BaSrNCl (R-3m) by r²SCAN+rVV10 shifted to the HSE06 gap => index of refraction at 589 nm for light polarized perpendicular to the c-axis 2.28, refractive index nc at 589 nm 2.26
NaMn2VF8 (#65) by r²SCAN+U shifted to the HSE06 gap => refractive index at 589 nm for light polarized along a 1.56, refractive index along the b axis at 589 nm 1.47, refractive index nc at 589 nm 1.53
CaAg2S2 (#164) by r²SCAN shifted to the HSE06 gap => index of refraction at 589 nm for light polarized perpendicular to the c-axis 2.67, refractive index nc at 589 nm 2.97
MgFe2O4 (magnesium ferrite) (#12) by r²SCAN+U shifted to the HSE06 gap => index of refraction for 589 nm light polarized perpendicular to the bc-plane 1.98, refractive index at 589 nm in a direction 14° from the b axis 2.25, refractive index at 589 nm at 14° to the c axis 2.28
SrZnPH (#129) by r²SCAN shifted to the HSE06 gap => index of refraction at 589 nm for light polarized perpendicular to the c-axis 2.97, refractive index nc at 589 nm 2.85
Cs2Tb2HfTe6 (#12) by r²SCAN+rVV10 shifted to the HSE06 gap => index of refraction at 589 nm for light polarized perpendicular to the ab-plane 2.69, refractive index at 589 nm for light polarized along a 3.44, refractive index along the b axis at 589 nm 3.52
Zn2GeSiN4 (P21) by r²SCAN shifted to the HSE06 gap => index of refraction at 589 nm along a principal axis tilted 29° from a 2.20, refractive index at 589 nm at 29° to the c axis 2.21, refractive index along the b axis at 589 nm 2.22
Fe4OF7 (#36) by r²SCAN+U shifted to the HSE06 gap => refractive index at 589 nm for light polarized along a 1.77, refractive index along the b axis at 589 nm 1.65, refractive index nc at 589 nm 1.90
C14H24Cl2N4O10 (P-1) by r²SCAN+rVV10 shifted to the HSE06 gap => refractive index at 589 nm in a direction 17° from the b axis 1.56, refractive index at 589 nm at 39° to the c axis 1.73, index of refraction at 589 nm along a principal axis tilted 7° from a 1.76
Mg2ScPaN4 (#10) by r²SCAN shifted to the HSE06 gap => refractive index n for 589 nm light polarised nearly normal to the b–c plane 2.51, refractive index along the b axis at 589 nm 2.71, refractive index at 589 nm at 9° to the c axis 2.72
Ce2OCl3 (C2/m) by r²SCAN+U shifted to the HSE06 gap => refractive index at 589 nm at 47° to the c axis 1.79, refractive index along the b axis at 589 nm 1.38, index of refraction at 589 nm along a principal axis tilted 20° from a 2.42
Rb2NdYSe4 (#10) by r²SCAN+rVV10 shifted to the HSE06 gap => index of refraction at 589 nm for light polarized perpendicular to the ab-plane 2.31, refractive index along the b axis at 589 nm 2.47, refractive index at 589 nm for light polarized along a 2.47